Calculated properties

Task: estimate the r2SCAN meta-GGA result for ZnIn₂GeN₄ in I4̄2m.
Answer: calculated density 6.57 g/cc, energy relative to competing phases 47 meV/atom and cohesive energy 3.83 eV/atom

Task: estimate the r2SCAN meta-GGA result for Cr₄C₃N in P6̄m2.
Answer: calculated density 6.62 g/cc, energy relative to competing phases 105 meV/atom, cohesive energy 5.31 eV/atom and electronic density of states at the Fermi level N(EF) 0.28 per eV per atom

Task: estimate the r2SCAN meta-GGA result for Nb3Fe3Si2 in R-3m.
Answer: calculated density 7.46 g/cc, energy relative to competing phases 136 meV/atom, cohesive energy 5.67 eV/atom and electronic density of states at the Fermi level N(EF) 0.58 per eV per atom

Task: estimate the rev-vdW-DF2 result for Sb2Si15As16S15 in P1.
Answer: calculated density 3.43 g/cc and energy relative to competing phases 116 meV/atom

Task: estimate the r2SCAN+rVV10 result for Be₂PN₃ in Imm2.
Answer: calculated density 3.26 g/cc and cohesive energy 5.50 eV/atom

Task: estimate the r2SCAN+rVV10 result for Cu₂CdSnTe₂Se₂ in Fmm2.
Answer: calculated density 5.95 g/cc, energy relative to competing phases 32 meV/atom and cohesive energy 3.26 eV/atom

Task: estimate the r2SCAN meta-GGA result for Hf₄GaC₃ in R3̄m.
Answer: calculated density 11.88 g/cc, energy relative to competing phases 11 meV/atom, cohesive energy 7.37 eV/atom and electronic density of states at the Fermi level N(EF) 0.16 per eV per atom

Q: What does r2SCAN+rVV10 give for Lu₅Tl₄B₈ in R3̄m?
A: The calculated density is 11.15 g/cc, the energy relative to competing phases is 45 meV/atom, the cohesive energy is 5.44 eV/atom and the electronic density of states at the Fermi level N(EF) is 0.33 per eV per atom.

Q: What does r2SCAN+rVV10 give for Ge₇SbTe₆ in R3̄?
A: The calculated density is 5.87 g/cc, the energy relative to competing phases is 35 meV/atom, the cohesive energy is 3.32 eV/atom and the electronic density of states at the Fermi level N(EF) is 0.11 per eV per atom.

Task: estimate the HSEsol result for Cd₉Zn₂InPTe₁₁ in P3m1.
Answer: calculated density 5.80 g/cc and energy relative to competing phases 32 meV/atom

Q: What does r2SCAN meta-GGA give for CaInN in P4/nmm?
A: The calculated density is 5.12 g/cc, the cohesive energy is 3.78 eV/atom and the electronic density of states at the Fermi level N(EF) is 0.12 per eV per atom.

Task: estimate the r2SCAN+rVV10 result for cubic cesium strontium bromide.
Answer: calculated density 3.70 g/cc, energy relative to competing phases 43 meV/atom and cohesive energy 3.68 eV/atom

Task: estimate the r2SCAN meta-GGA result for CoPd₂ in I4/mmm.
Answer: calculated density 10.90 g/cc, energy relative to competing phases -9 meV/atom, cohesive energy 4.32 eV/atom and electronic density of states at the Fermi level N(EF) 0.68 per eV per atom

Task: estimate the r2SCAN meta-GGA result for scheelite-type lead(II) molybdate.
Answer: calculated density 6.78 g/cc, energy relative to competing phases -88 meV/atom and cohesive energy 5.26 eV/atom
When it is measured, the density is 6.92 g/cm³ (wulfenite, 298 K).

Task: estimate the r2SCAN meta-GGA result for Hf₄TiC₄N in C2/m.
Answer: calculated density 11.50 g/cc, energy relative to competing phases 28 meV/atom, cohesive energy 7.79 eV/atom and electronic density of states at the Fermi level N(EF) 0.15 per eV per atom

Task: estimate the r2SCAN meta-GGA result for Cu4Hf3O8 in R-3m.
Answer: calculated density 7.30 g/cc and cohesive energy 6.12 eV/atom